{"compound": "HfTaC2", "space_group": "R-3m", "method": "vdW-DF-cx", "remark": "doubtful: it includes the strain energy of another functional's geometry", "ΔHf [eV atom⁻¹]": -0.95}
{"compound": "Ga5AlP6", "space_group": "C222", "system": "-1.2% (001) biaxial strain", "method": "PBEsol+D3(BJ)", "mean atomic volume [Å^3/atom]": 19.9}
{"compound": "Au3Pd2Cu2Al2", "space_group": "P3m1", "system": "+1.5% uniaxial strain along [0001]", "method": "SevenNet-0 (machine-learned potential)", "energy difference ΔE with respect to the unstrained lattice [meV/atom]": 0.870, "uniaxial stress σ (positive in tension) [GPa]": 1.203}
{"compound": "MgZn5O6", "space_group": "Cm", "system": "-2.4% uniaxial strain along [100]", "method": "rigid-ion Morse (force field)", "mean atomic volume [Å^3/atom]": 11.6}
{"compound": "Na2Ca3Te4", "space_group": "P-43m", "method": "PET-OMAD-S (machine-learned potential)", "ΔHf [eV atom⁻¹]": -1.18}
{"compound": "CuMn2BiTe4", "space_group": "Cm", "method": "DFT-PBE", "mean atomic volume [Å^3/atom]": 32.9}
{"compound": "La2TiVS6", "space_group": "Fm-3m", "method": "DFT-PBEsol", "magnetization M [μB/atom]": 0.13}
{"compound": "Mg2GeO4", "space_group": "Fd-3m", "method": "DFT (LDA)", "average electron effective mass [m₀]": 0.32}